First-principles data

Q: What does r2SCAN+rVV10 give for LiAgGaBr5 [C2/c]?
A: The electric field gradient (EFG) Vzz at gallium nuclei is 1.50 ×10²¹ V/m², the electric field gradient asymmetry η at the gallium nucleus is 0.74, the magnitude of the Ga quadrupole coupling constant is 6.21 MHz and the highest nuclear quadrupole resonance frequency of gallium is 3.38 MHz.

Task: estimate the r2SCAN+rVV10 result for C₁₈H₂₆N₂Se₂Sn [C2].
Answer: electric field gradient (EFG) Vzz at nitrogen nuclei -7.77 ×10²¹ V/m², electric field gradient asymmetry η at the nitrogen nucleus 0.04, magnitude of the N quadrupole coupling constant 3.84 MHz, highest nuclear quadrupole resonance frequency of nitrogen 2.91 MHz, electric field gradient (EFG) Vzz at tin nuclei -33.6 ×10²¹ V/m² and electric field gradient asymmetry η at the tin nucleus 0.44

Q: What does r2SCAN give for PaBaRbO₄ [I4mm]?
A: The electric field gradient (EFG) Vzz at rubidium nuclei is -3.23 ×10²¹ V/m², the electric field gradient asymmetry η at the rubidium nucleus is 0.00, the magnitude of the Rb quadrupole coupling constant is 10.4 MHz, the highest nuclear quadrupole resonance frequency of rubidium is 5.21 MHz, the electric field gradient (EFG) Vzz at barium nuclei is -10.8 ×10²¹ V/m² and the electric field gradient asymmetry η at the barium nucleus is 0.00.

Task: estimate the r2SCAN+U result for Cr₄OF₁₁ [P1].
Answer: electric field gradient (EFG) Vzz at oxygen nuclei -10.7 ×10²¹ V/m², electric field gradient asymmetry η at the oxygen nucleus 0.94, magnitude of the O quadrupole coupling constant 6.65 MHz and highest nuclear quadrupole resonance frequency of oxygen 1.77 MHz

Q: What does r2SCAN give for Rh₂La₂Si [C2/c]?
A: The electric field gradient (EFG) Vzz at silicon nuclei is -2.03 ×10²¹ V/m² and the electric field gradient asymmetry η at the silicon nucleus is 0.39.

Q: What does r2SCAN give for painite (CaAl₉ZrO₁₈B)?
A: The electric field gradient (EFG) Vzz at calcium nuclei is 7.57 ×10²¹ V/m², the electric field gradient asymmetry η at the calcium nucleus is 0.00, the magnitude of the Ca quadrupole coupling constant is 7.47 MHz, the highest nuclear quadrupole resonance frequency of calcium is 1.60 MHz, the electric field gradient (EFG) Vzz at zirconium nuclei is -10.2 ×10²¹ V/m² and the electric field gradient asymmetry η at the zirconium nucleus is 0.00.

Q: What does r2SCAN give for Ga₃PdNi₄La₂ [P4̄m2]?
A: The electric field gradient (EFG) Vzz at lanthanum nuclei is -2.75 ×10²¹ V/m², the electric field gradient asymmetry η at the lanthanum nucleus is 0.29, the magnitude of the La quadrupole coupling constant is 13.7 MHz, the highest nuclear quadrupole resonance frequency of lanthanum is 2.91 MHz, the electric field gradient (EFG) Vzz at palladium nuclei is 1.29 ×10²¹ V/m² and the electric field gradient asymmetry η at the palladium nucleus is 0.00.

Task: estimate the r2SCAN+rVV10 result for Np₂AgK₂Se₆ [P1̄].
Answer: electric field gradient (EFG) Vzz at potassium nuclei -1.59 ×10²¹ V/m², electric field gradient asymmetry η at the potassium nucleus 0.53, magnitude of the K quadrupole coupling constant 2.31 MHz, highest nuclear quadrupole resonance frequency of potassium 1.21 MHz, electric field gradient (EFG) Vzz at silver nuclei -1.86 ×10²¹ V/m² and electric field gradient asymmetry η at the silver nucleus 0.66

Q: What does r2SCAN+rVV10 give for ThY₃Rb₃Te₈ [R3̄m]?
A: The electric field gradient (EFG) Vzz at thorium nuclei is 3.57 ×10²¹ V/m², the electric field gradient asymmetry η at the thorium nucleus is 0.00, the magnitude of the Th quadrupole coupling constant is 268 MHz and the highest nuclear quadrupole resonance frequency of thorium is 80.4 MHz.

Q: What does r2SCAN give for ZnAuCuMg₃Y₃ [P6̄]?
A: The electric field gradient (EFG) Vzz at copper nuclei is 0.66 ×10²¹ V/m², the electric field gradient asymmetry η at the copper nucleus is 0.00, the magnitude of the Cu quadrupole coupling constant is 3.49 MHz, the highest nuclear quadrupole resonance frequency of copper is 1.74 MHz, the electric field gradient (EFG) Vzz at zinc nuclei is 1.13 ×10²¹ V/m² and the electric field gradient asymmetry η at the zinc nucleus is 0.00.

Task: estimate the r2SCAN result for Gd₂RaSi₃O₁₀ [P2₁/m].
Answer: electric field gradient (EFG) Vzz at radium nuclei 18.7 ×10²¹ V/m², electric field gradient asymmetry η at the radium nucleus 0.45, electric field gradient (EFG) Vzz at gadolinium nuclei 8.56 ×10²¹ V/m², electric field gradient asymmetry η at the gadolinium nucleus 0.82, magnitude of the Gd quadrupole coupling constant 263 MHz and highest nuclear quadrupole resonance frequency of gadolinium 146 MHz

Q: What does r2SCAN give for AlZrY₂N [P4/mmm]?
A: The electric field gradient (EFG) Vzz at aluminum nuclei is -0.80 ×10²¹ V/m², the electric field gradient asymmetry η at the aluminum nucleus is 0.00, the magnitude of the Al quadrupole coupling constant is 2.85 MHz, the highest nuclear quadrupole resonance frequency of aluminum is 0.855 MHz, the electric field gradient (EFG) Vzz at nitrogen nuclei is -1.10 ×10²¹ V/m² and the electric field gradient asymmetry η at the nitrogen nucleus is 0.00.

Task: estimate the r2SCAN+rVV10 result for Zn₂AgNaBr₆ [C2/c].
Answer: electric field gradient (EFG) Vzz at sodium nuclei -0.55 ×10²¹ V/m², electric field gradient asymmetry η at the sodium nucleus 0.27, magnitude of the Na quadrupole coupling constant 1.39 MHz, highest nuclear quadrupole resonance frequency of sodium 0.701 MHz, electric field gradient (EFG) Vzz at silver nuclei -1.12 ×10²¹ V/m² and electric field gradient asymmetry η at the silver nucleus 0.74

Q: What does r2SCAN give for TlNa₂K₃F₉ [P3̄m1]?
A: The electric field gradient (EFG) Vzz at sodium nuclei is -0.30 ×10²¹ V/m², the electric field gradient asymmetry η at the sodium nucleus is 0.00, the magnitude of the Na quadrupole coupling constant is 0.747 MHz, the highest nuclear quadrupole resonance frequency of sodium is 0.374 MHz, the electric field gradient (EFG) Vzz at thallium nuclei is -7.12 ×10²¹ V/m² and the electric field gradient asymmetry η at the thallium nucleus is 0.00.

Q: What does r2SCAN give for Al₃KFr₂F₁₂ [R3̄m]?
A: The electric field gradient (EFG) Vzz at aluminum nuclei is -2.98 ×10²¹ V/m², the electric field gradient asymmetry η at the aluminum nucleus is 0.08, the magnitude of the Al quadrupole coupling constant is 10.6 MHz and the highest nuclear quadrupole resonance frequency of aluminum is 3.16 MHz.

Task: estimate the r2SCAN result for SmOCl (samarium oxychloride) [P4/nmm].
Answer: electric field gradient (EFG) Vzz at oxygen nuclei 0.173 ×10²¹ V/m², electric field gradient asymmetry η at the oxygen nucleus 0.00, magnitude of the O quadrupole coupling constant 0.107 MHz, highest nuclear quadrupole resonance frequency of oxygen 0.032 MHz, electric field gradient (EFG) Vzz at chlorine nuclei -0.39 ×10²¹ V/m² and electric field gradient asymmetry η at the chlorine nucleus 0.00

Task: estimate the r2SCAN+U result for cubic Cr₃B₇O₁₃I boracite.
Answer: electric field gradient (EFG) Vzz at chromium nuclei -5.43 ×10²¹ V/m², electric field gradient asymmetry η at the chromium nucleus 0.00, magnitude of the Cr quadrupole coupling constant 19.7 MHz, highest nuclear quadrupole resonance frequency of chromium 9.84 MHz, electric field gradient (EFG) Vzz at iodine nuclei -0.80 ×10²¹ V/m² and electric field gradient asymmetry η at the iodine nucleus 0.00

Q: What does r2SCAN+rVV10 give for NaK₂HTe [P4/mmm]?
A: The electric field gradient (EFG) Vzz at tellurium nuclei is -11.8 ×10²¹ V/m² and the electric field gradient asymmetry η at the tellurium nucleus is 0.00.

Q: What does r2SCAN give for Mo₅V₂Ti [I4/mmm]?
A: The electric field gradient (EFG) Vzz at titanium nuclei is 0.23 ×10²¹ V/m², the electric field gradient asymmetry η at the titanium nucleus is 0.00, the magnitude of the Ti quadrupole coupling constant is 1.35 MHz, the highest nuclear quadrupole resonance frequency of titanium is 0.288 MHz, the electric field gradient (EFG) Vzz at vanadium nuclei is -0.12 ×10²¹ V/m² and the electric field gradient asymmetry η at the vanadium nucleus is 0.85.

Q: What does r2SCAN give for BaAg2Al6 [P4/mmm]?
A: The electric field gradient (EFG) Vzz at barium nuclei is 4.20 ×10²¹ V/m², the electric field gradient asymmetry η at the barium nucleus is 0.00, the magnitude of the Ba quadrupole coupling constant is 24.0 MHz, the highest nuclear quadrupole resonance frequency of barium is 12.0 MHz, the electric field gradient (EFG) Vzz at silver nuclei is -3.13 ×10²¹ V/m² and the electric field gradient asymmetry η at the silver nucleus is 0.00.

Q: What does r2SCAN+rVV10 give for AgBaTeF [P4/nmm]?
A: The electric field gradient (EFG) Vzz at silver nuclei is -1.18 ×10²¹ V/m², the electric field gradient asymmetry η at the silver nucleus is 0.00, the electric field gradient (EFG) Vzz at barium nuclei is 6.14 ×10²¹ V/m², the electric field gradient asymmetry η at the barium nucleus is 0.00, the magnitude of the Ba quadrupole coupling constant is 35.0 MHz and the highest nuclear quadrupole resonance frequency of barium is 17.5 MHz.

Task: estimate the r2SCAN result for Co₃FeHf₄ [I4/mmm].
Answer: electric field gradient (EFG) Vzz at hafnium nuclei 0.93 ×10²¹ V/m², electric field gradient asymmetry η at the hafnium nucleus 0.84, magnitude of the Hf quadrupole coupling constant 75.9 MHz, highest nuclear quadrupole resonance frequency of hafnium 15.0 MHz, electric field gradient (EFG) Vzz at iron nuclei -0.04 ×10²¹ V/m² and electric field gradient asymmetry η at the iron nucleus 0.00

Task: estimate the r2SCAN result for PdY₂La [Pnma].
Answer: electric field gradient (EFG) Vzz at lanthanum nuclei 6.05 ×10²¹ V/m², electric field gradient asymmetry η at the lanthanum nucleus 0.52, magnitude of the La quadrupole coupling constant 30.1 MHz, highest nuclear quadrupole resonance frequency of lanthanum 6.27 MHz, electric field gradient (EFG) Vzz at yttrium nuclei 4.40 ×10²¹ V/m² and electric field gradient asymmetry η at the yttrium nucleus 0.58

Task: estimate the r2SCAN result for AlCaIO₆ [P3̄1c].
Answer: electric field gradient (EFG) Vzz at calcium nuclei -1.75 ×10²¹ V/m², electric field gradient asymmetry η at the calcium nucleus 0.00, magnitude of the Ca quadrupole coupling constant 1.72 MHz, highest nuclear quadrupole resonance frequency of calcium 0.369 MHz, electric field gradient (EFG) Vzz at aluminum nuclei 0.54 ×10²¹ V/m² and electric field gradient asymmetry η at the aluminum nucleus 0.00

Q: What does r2SCAN give for AgCa₂AtO₆ [R3]?
A: The electric field gradient (EFG) Vzz at silver nuclei is 1.85 ×10²¹ V/m², the electric field gradient asymmetry η at the silver nucleus is 0.00, the electric field gradient (EFG) Vzz at astatine nuclei is 1.53 ×10²¹ V/m² and the electric field gradient asymmetry η at the astatine nucleus is 0.00.

Q: What does r2SCAN give for In₇Mg₃Ca [Cmcm]?
A: The electric field gradient (EFG) Vzz at calcium nuclei is 1.52 ×10²¹ V/m², the electric field gradient asymmetry η at the calcium nucleus is 0.57, the magnitude of the Ca quadrupole coupling constant is 1.50 MHz and the highest nuclear quadrupole resonance frequency of calcium is 0.309 MHz.

Q: What does r2SCAN+rVV10 give for C₈H₁₆CuF₆N₄O₄ [C2/c]?
A: The electric field gradient (EFG) Vzz at copper nuclei is -6.39 ×10²¹ V/m², the electric field gradient asymmetry η at the copper nucleus is 0.17, the magnitude of the Cu quadrupole coupling constant is 34.0 MHz and the highest nuclear quadrupole resonance frequency of copper is 17.1 MHz.

Q: What does r2SCAN give for Al₃Cu₂CoZr₂Hf [Amm2]?
A: The electric field gradient (EFG) Vzz at copper nuclei is -3.75 ×10²¹ V/m², the electric field gradient asymmetry η at the copper nucleus is 0.26, the magnitude of the Cu quadrupole coupling constant is 20.0 MHz and the highest nuclear quadrupole resonance frequency of copper is 10.1 MHz.

Task: estimate the r2SCAN result for Bi₂Au₉Ba [R3̄m].
Answer: electric field gradient (EFG) Vzz at barium nuclei 5.09 ×10²¹ V/m², electric field gradient asymmetry η at the barium nucleus 0.00, magnitude of the Ba quadrupole coupling constant 29.0 MHz, highest nuclear quadrupole resonance frequency of barium 14.5 MHz, electric field gradient (EFG) Vzz at bismuth nuclei -17.5 ×10²¹ V/m² and electric field gradient asymmetry η at the bismuth nucleus 0.00

Task: estimate the r2SCAN result for BaAg5Al7 [Imm2].
Answer: electric field gradient (EFG) Vzz at barium nuclei 2.04 ×10²¹ V/m², electric field gradient asymmetry η at the barium nucleus 0.84, magnitude of the Ba quadrupole coupling constant 11.6 MHz and highest nuclear quadrupole resonance frequency of barium 6.48 MHz

Q: What does r2SCAN give for AlMn₅ [C2/m]?
A: The electric field gradient (EFG) Vzz at aluminum nuclei is -0.90 ×10²¹ V/m², the electric field gradient asymmetry η at the aluminum nucleus is 0.14, the magnitude of the Al quadrupole coupling constant is 3.18 MHz and the highest nuclear quadrupole resonance frequency of aluminum is 0.949 MHz.

Q: What does r2SCAN+rVV10 give for GaSiAsSe [P3m1]?
A: The electric field gradient (EFG) Vzz at arsenic nuclei is -11.2 ×10²¹ V/m², the electric field gradient asymmetry η at the arsenic nucleus is 0.00, the magnitude of the As quadrupole coupling constant is 84.5 MHz, the highest nuclear quadrupole resonance frequency of arsenic is 42.2 MHz, the electric field gradient (EFG) Vzz at selenium nuclei is -9.43 ×10²¹ V/m² and the electric field gradient asymmetry η at the selenium nucleus is 0.00.